[r²SCAN-D4//ωB97X-D3(BJ)] gas-phase ion-pair dissociation e⁻ + SnHI2 → SnHI⁺ + I⁻ + e⁻ (remark: not checked against measurements): E_th (thermochemical, 0 K) = 7.10 eV
[transition-state theory on r²SCAN+rVV10] bare (110) face of molybdenum, reaction Mo(CO)6 → Mo(CO)5* + CO* at a full inhibitor layer of benzotriazole (bound by benzotriazole → C6H5N3*; 2.0 per nm²), 1.54 nm² supercell, gas pressure 10 Pa (remark: not checked against measurements; a higher saddle may lie on the way; from a constrained structure, not a true saddle; the inhibitors move aside, over an unknown barrier; the product can fall back, so it assumes a further step that takes 1 s; with estimated vibrations): log10 of the net rate per site in s⁻¹ at 150 °C, ignoring competing reactions = 4.2, log10 of the net rate per site in s⁻¹ at 250 °C, ignoring competing reactions = 4.1, log10 of the net rate per site in s⁻¹ at 350 °C, ignoring competing reactions = 1.8
[HSE06] diamond cubic Si (Fd-3m), pair made of nickel in an interstitial position and a substitutional aluminum atom, ground-state configuration in each charge state: hydrostatic strain-induced shift in formation energy for charge state q = -1 at ΔV/V = -1.5%, with E_F at the valence band maximum = 86 meV, hydrostatic strain-induced shift in formation energy for charge state q = -1 at ΔV/V = +1.5%, with E_F at the valence band maximum = -85 meV, E_f(ε) − E_f(0) for charge state q = -1 with E_F at the VBM, biaxial strain ε = -2% in the (001) plane, most favorable orientation = 28 meV, E_f(ε) − E_f(0) for charge state q = -1 with E_F at the VBM, biaxial strain ε = +2% in the (001) plane, most favorable orientation = -325 meV, strain-induced shift in formation energy for the lowest-energy defect orientation, uniaxial stress along [110], -1% strain, q = -1, E_F = E_VBM = -59 meV, strain-induced shift in formation energy for the lowest-energy defect orientation, uniaxial stress along [110], +1% strain, q = -1, E_F = E_VBM = -86 meV
[PBEsol] cubic zincblende Al0.83Sc0.17N having O on 6.25% of its anion sites and compensating vacancies on 2.08% of its cation sites, relaxed lattice parameters and positions (zero stress), one Al39Sc8N45O3 SQS, no configurational averaging (remark: the same calculation in HSE06 missed its lab check): calculated E_g (counting any defect levels) = 2.22 eV
[B2GP-PLYP-D3(BJ)//ωB97X-D3(BJ)] gaseous Zr(MeCp)2Me(OMe), name: methoxo(methyl)bis(methylcyclopentadienyl)zirconium (remark: not checked against measurements): vertical ionization potential = 7.77 eV, adiabatic ionisation energy = 7.30 eV
[harmonic transition-state theory on rev-vdW-DF2] the reaction Ti(cyclo[CCHCHCHCH])(CH3)2(Cp)* → Ti(CH3)2(Cp)* + cyclo[CCHCHCHCH]* on N/Ti-terminated TiN(100) (remark: this method missed its lab check on barriers; a lower minimum than the products' lies just after the saddle; only an estimate, as no saddle converged): log10 of the reverse rate coefficient in s⁻¹ per surface site at 300 °C, for unit coverages of the reacting species = 7.9
[rev-vdW-DF2] Al(CH3)2Cl(ads) → Al(CH3)2(ads) + Cl(ads) on Al-terminated γ-TiAl(110) (remark: this method puts whole depositions too far uphill): ΔE of reaction with adsorbates at infinite separation = 0.38 eV
[LDA] polar orthorhombic (Pca2_1) ZrO2, Ca on 3.12% of cation sites, compensating O vacancies on 1.56% of O sites, uncompensated O vacancies on 1.56% of O sites, cell and ions relaxed to zero stress, single Zr31CaO62 SQS cell, single-domain state, 1 along the long axis, 3 along P measured from the fluorite phase (remark: not checked against measurements): piezoelectric charge coefficient (d33) = -4.3 pm/V, piezoelectric charge coefficient (d31) = 1.5 pm/V, piezoelectric charge coefficient (d32) = -3.3 pm/V, piezoelectric charge coefficient (d15) = -0.4 pm/V, piezoelectric charge coefficient (d24) = 10.3 pm/V, d33,f piezo coefficient of a clamped thin film (c-axis direction) = -4.95 pm/V